formula & symmetry & system & method & remark & surface energy γ [J m⁻²] & experimental value \\
\hline
La$_{3}$ZnCrS$_{7}$ & P6$_{3}$, #173 & (11-21) facet & DFT (r2SCAN) & - & 0.7 & - \\
Ca$_{2}$Au$_{3}$In$_{5}$ & Cmc2$_{1}$, #36 & (130) facet & r²SCAN+rVV10 & perhaps lowered by a distortion & 1.0 & - \\
Mg2TeO5 & C2/c & (11-2) surface & DFT (r2SCAN) & - & 1.2 & - \\
Li3CuO3 & P42/mnm & (201) surface & r²SCAN+U & - & 0.9 & - \\
Mg3Si4O10(O2) & Cc & (010) surface & r²SCAN+rVV10 & perhaps lowered by a distortion & 1.4 & - \\
Ba$_{2}$GeTe$_{4}$ & P2$_{1}$/m, #11 & (011) facet & DFT (r2SCAN) & - & 0.2 & - \\
LuTa$_{7}$O$_{19}$ & P-6c2, #188 & (10-12) facet & DFT (r2SCAN) & - & 1.2 & - \\
Ho2MgGeO6 & P21/c & (11-3) surface & DFT (r2SCAN) & - & 1.5 & - \\
NbVInC & P-3m1, #164 & (0001) facet & DFT (r2SCAN) & - & 1.8 & - \\
HfCrB$_{4}$ & Cmmm, #65 & (010) facet & DFT (r2SCAN) & - & 2.7 & - \\
Fe$_{12}$As$_{5}$ & R32, #155 & (12-32) facet & r²SCAN+rVV10 & - & 1.4 & - \\
S & Pnnm, #58 & (100) facet & r²SCAN+rVV10 & - & 0.1 & - \\
(C$_{2}$SF$_{7}$)(AsF$_{6}$) & P2$_{1}$/c, #14 & (10-1) facet & r²SCAN+rVV10 & - & 0.1 & - \\
cubic ZrO2 & Fm-3m & (331) surface & r²SCAN+rVV10 & - & 1.5 & ZrO2 (amorphous): mean surface energy 0.7 J/m² (surface enthalpy, derived from calorimetric data) \\
Ni4Be3Si & R-3m & (01-18) surface, no spin & DFT (r2SCAN) & - & 2.1 & - \\
Ca$_{3}$SnF$_{2}$ & Cmcm, #63 & (130) facet & DFT (r2SCAN) & - & 0.8 & - \\
Cu3InTe4 & P3m1 & (0001) surface & DFT (r2SCAN) & perhaps lowered by a distortion & 0.2 & - \\
Zn$_{3}$Zr$_{2}$O$_{7}$ & Cmc2$_{1}$, #36 & (201) facet & DFT (r2SCAN) & - & 1.3 & - \\
Ag$_{2}$BeSiS$_{4}$ & I-4, #82 & (112) facet & r²SCAN+rVV10 & - & 0.7 & - \\
V$_{2}$PtC & P6$_{3}$/mmc, #194 & (10-11) facet & DFT (r2SCAN) & - & 2.5 & - \\
Ga2SiS & I-42d & (110) surface & r²SCAN+rVV10 & - & 0.9 & - \\
Ag$_{3}$SbS$_{4}$ & Pmn2$_{1}$, #31 & (120) facet & r²SCAN+rVV10 & perhaps lowered by a distortion & 0.3 & - \\
Zr6Co16Ge7 & Fm-3m & (311) surface & DFT (r2SCAN) & - & 2.3 & - \\
MgFeCo & Imma, #74 & (103) facet & DFT (r2SCAN) & - & 1.8 & - \\